Simulation summary

compound	symmetry	system	functional	remark	formation enthalpy [eV]
orthorhombic AlB4N5	Imm2, orthorhombic	neutral antisite Al on the B sublattice (Al(B)) (site 2 of 2), relative to the pure elements, supercell of 50 atoms	r2SCAN meta-GGA	doubtful: the cell isn't fully relaxed	1.03
ScTaFe4	F-43m	neutral C interstitial, 24-atom cell, from the pure elements	r2SCAN meta-GGA	-	1.04
Z-phase NbCrN	-	neutral antisite N on the Cr sublattice (N(Cr)), relative to the pure elements, supercell of 24 atoms	HSE06 hybrid DFT	doubtful: it includes the strain energy of another functional's geometry	1.78
trigonal Ca2Au3Zn6	P31m, trigonal	neutral antisite Zn on the Au sublattice (Zn(Au)), relative to the pure elements, supercell of 33 atoms	DFT (PBEsol)	-	0.82
triclinic HfTi2N3	P-1, triclinic	neutral Ti vacancy defect (Vac(Ti)) (site 2 of 2), relative to the pure elements, supercell of 24 atoms	MACE-MPA-0 (machine-learned potential)	-	3.23
cubic CaPt4Ag	F-43m, cubic	neutral Pt vacancy defect (Vac(Pt)), relative to the pure elements, supercell of 24 atoms	DFT (PBEsol)	-	1.88
HfSn3S6Se2	P3m1	neutral S vacancy (site 2 of 6), 36-atom cell, from the pure elements	DFT-LDA	doubtful: it includes the strain energy of another functional's geometry	1.62
hexagonal Hf4InGeN2	P-6m2, hexagonal	neutral N vacancy defect (Vac(N)), relative to the pure elements, supercell of 32 atoms	DFT (PBEsol)	-	4.39
tetragonal BeCdSe2	P-4m2, tetragonal	neutral Se vacancy defect (Vac(Se)), relative to the pure elements, supercell of 32 atoms	r2SCAN meta-GGA	-	2.62
monoclinic CaLaN4	C2, monoclinic	neutral H interstitial (H(i)), relative to the pure elements, supercell of 24 atoms	PET-OMat-S (machine-learned potential)	-	0.45
tetragonal Pt8Sb	I4/mmm, tetragonal	neutral Pt vacancy defect (Vac(Pt)) (next to 10 Pt and 2 Sb), 27-atom cell, Sb-rich growth conditions	HSE06 hybrid DFT	doubtful: it includes the strain energy of another functional's geometry	0.13
tetragonal YIn6GaN8	P-42m, tetragonal	neutral Li interstitial (Li(i)), relative to the pure elements, supercell of 32 atoms	DFT (PBEsol)	-	-0.14
monoclinic GaAl3P3As	Pm, monoclinic	neutral antisite Al on the P sublattice (Al(P)) (next to 3 Al and 1 Ga), relative to the pure elements, supercell of 32 atoms	WC	doubtful: it includes the strain energy of another functional's geometry	3.83
tetragonal Ga3Al2N2P3	I-4m2, tetragonal	neutral Li interstitial (Li(i)), relative to the pure elements, supercell of 50 atoms	DFT (PBEsol)	-	-0.64
orthorhombic AuAg5In2	Pbam, orthorhombic	neutral In vacancy defect (Vac(In)), relative to the pure elements, supercell of 32 atoms	HSE06 hybrid DFT	doubtful: it includes the strain energy of another functional's geometry	0.88
tetragonal CsRbMg2Bi2	P4mm, tetragonal	neutral Rb vacancy defect (Vac(Rb)), relative to the pure elements, supercell of 24 atoms	r2SCAN+D3(BJ)-ATM	-	1.91